## Pd2InGe (space group P2_1/m, No. 11)
r²SCAN results
average Bader volume per Pd atom: 18.8 Å3
average Bader volume per In atom: 19.5 Å3
average Bader volume per Ge atom: 15.6 Å3

## LaFeP2 (space group P4/nmm, No. 129)
r²SCAN results
average Bader volume per La atom: 20.9 Å3
average Bader volume per Fe atom: 11.5 Å3
average Bader volume per P atom: 21.4 Å3

## Sr3YTe4 (space group Cmmm)
r2SCAN+rVV10 results
average Bader volume per Sr atom: 20.2 Å3
average Bader volume per Y atom: 18.1 Å3
average Bader volume per Te atom: 49.1 Å3

## H3O2 (space group C2/c, No. 15)
r2SCAN+rVV10 results
average Bader volume per H atom: 1.6 Å3
average Bader volume per O atom: 16.7 Å3

## TiRhIn (space group P4/mmm, No. 123)
r²SCAN results
average Bader volume per Ti atom: 11.1 Å3
average Bader volume per Rh atom: 19.4 Å3
average Bader volume per In atom: 20.3 Å3

## C4H4N2 (space group P2_1/c, No. 14)
r2SCAN+rVV10 results
average Bader volume per C atom: 9.7 Å3
average Bader volume per H atom: 6.1 Å3
average Bader volume per N atom: 15.8 Å3

## La2MnFe2 (space group C2/m)
r²SCAN results
average Bader volume per La atom: 24.9 Å3
average Bader volume per Mn atom: 20.0 Å3
average Bader volume per Fe atom: 21.1 Å3

## C14H16N2OPd (space group P-1, No. 2)
r2SCAN+rVV10 results
average Bader volume per N atom: 11.7 Å3
average Bader volume per H atom: 6.5 Å3
average Bader volume per Pd atom: 19.8 Å3
average Bader volume per C atom: 9.8 Å3
average Bader volume per O atom: 17.1 Å3

## SnS (space group Cmc21)
r2SCAN+rVV10 results
average Bader volume per Sn atom: 23.0 Å3
average Bader volume per S atom: 26.4 Å3

## BaSrMn2O5 (space group P4/mmm)
r2SCAN+U results
average Bader volume per Ba atom: 20.9 Å3
average Bader volume per Sr atom: 15.3 Å3
average Bader volume per Mn atom: 9.4 Å3
average Bader volume per O atom: 12.7 Å3

## CoFe3Sb2(PO4)6 (space group R3, No. 146)
r2SCAN+U results
average Bader volume per Co atom: 8.0 Å3
average Bader volume per Fe atom: 7.6 Å3
average Bader volume per Sb atom: 20.6 Å3
average Bader volume per P atom: 2.9 Å3
average Bader volume per O atom: 15.7 Å3

## BiFeIO6 (space group P-31c)
r²SCAN results
average Bader volume per Bi atom: 18.1 Å3
average Bader volume per Fe atom: 7.9 Å3
average Bader volume per I atom: 10.4 Å3
average Bader volume per O atom: 13.9 Å3

## Sc2Cr4Al3C3 (space group C2/c, No. 15)
r²SCAN results
average Bader volume per Sc atom: 10.4 Å3
average Bader volume per Cr atom: 11.3 Å3
average Bader volume per Al atom: 17.7 Å3
average Bader volume per C atom: 11.4 Å3

## lanthanum gallium silicate (space group P3, No. 143)
r²SCAN results
average Bader volume per La atom: 18.9 Å3
average Bader volume per Ga atom: 7.9 Å3
average Bader volume per Si atom: 2.9 Å3
average Bader volume per O atom: 14.0 Å3

## Ti3CrIr12 (space group P4/mmm, No. 123)
r²SCAN results
average Bader volume per Ti atom: 8.3 Å3
average Bader volume per Cr atom: 8.7 Å3
average Bader volume per Ir atom: 16.1 Å3

## CaYAg2Ga4 (space group Amm2, No. 38)
r²SCAN results
average Bader volume per Ca atom: 13.7 Å3
average Bader volume per Y atom: 16.4 Å3
average Bader volume per Ag atom: 22.5 Å3
average Bader volume per Ga atom: 20.4 Å3